Calculated properties

Task: estimate the DFT-r2SCAN result for HgCr2Se4 (space group Fd-3m).
Answer: modulus of elasticity in shear 27 GPa and E 72 GPa

Task: estimate the DFT-r2SCAN result for Ir2AlGe2 (space group P-3m1).
Answer: D_calc 11.68 g/cm³, decomposition energy (negative if stable) 173 meV/atom, E_coh per atom 5.51 eV atom⁻¹ and total density of states (TDOS) at E_F 0.20 per eV per atom

Task: estimate the the study of adsorption in HSE06 (starting from r2SCAN's structures) result for the (110) surface of BaCd2O3 (space group Pmmn) (slab: large).
Answer: E_ads of OH (HSE06) 1.40 eV

Task: estimate the vdW-DF3-opt2 result for Y2BC (space group C2/m).
Answer: net magnetization 0.00 μB per atom

Task: estimate the r2SCAN+U+rVV10 result for La4SnO8 (space group C2/m).
Answer: compression modulus 121 GPa

Q: What does DFT-r2SCAN give for ErFe3Ge2 (space group P6/mmm) (remark: 4f moments left out)?
A: The largest site-resolved magnetic moment is 2.48 μ_B, the saturation magnetization is 0.00 T, the absolute DOS spin polarization at E_F is 0.00 % and the energetic preference for ferromagnetism over the lowest-lying alternative ordering is -73 meV per magnetic atom.

Q: What does DFT-HSE06 give for La24MgTi7O48 (space group Cm)?
A: The computed electronic band gap is 1.30 eV.

Q: What does DFT-HSE06 give for CuGa2AsTe2 (space group I-4m2)?
A: The computed electronic band gap is 0.93 eV.

Q: What does DFT-r2SCAN give for a B interstitial in β-gadolinium dihydride?
A: The B–host binding energy for a single guest atom is -2.20 eV, the V(host + one B atom) − V(host) is 8.3 Å3 and the change in the cell's net magnetic moment due to a single boron interstitial is 0.00 μ_B.

Task: estimate the DFT-r2SCAN result for TiNb3C4 (space group Cmmm).
Answer: γ (most stable face and termination, C-rich limit) 1.50 J m-2 and Φ (lowest-energy face, lowest-energy termination, C-rich limit) 3.57 eV

Q: What does DFT-r2SCAN give for fluorite-type PtSn2?
A: The D_calc is 10.54 g/cm³, the decomposition energy (negative if stable) is -13 meV/atom, the E_coh per atom is 4.47 eV atom⁻¹ and the total density of states (TDOS) at E_F is 0.30 per eV per atom.

Q: What does DFT-r2SCAN give for SrCu5P3 (space group Cmcm)?
A: The volume is 15.1 Å³ per atom.

Q: What does r2SCAN+DMFT at 600 K with a fixed double counting, paramagnetic give for ScMn2B2 (space group I4/mmm) (double counting: fixed, kelvin: 600)?
A: The computed paramagnetic-phase band gap from dynamical mean-field theory is 0.0 eV.

Q: What does DFT-r2SCAN give for D019 WIr3 (space group P63/mmc)?
A: The modulus of elasticity in shear is 209 GPa and the E is 531 GPa.

Task: estimate the r2SCAN+D4 result for 1T-titanium(IV) selenide.
Answer: modulus of elasticity in shear 23 GPa and E 57 GPa

Q: What does DFT-r2SCAN give for the (30-31) surface of Ni3Sn-type MoRh3?
A: The surface energy σ is 2.75 J m-2.